Computed values

crystal & symmetry & case & functional & lowest direct r2SCAN+G0W0 bandgap [eV] & G₀W₀/r²SCAN gap difference E$_g$(direct) − E$_g$(fundamental) [eV] \\
\hline
Fe$_2$Se$_3$S & Pm & start: r²SCAN & G0W0 from r2SCAN & 1.16 & 0.30 \\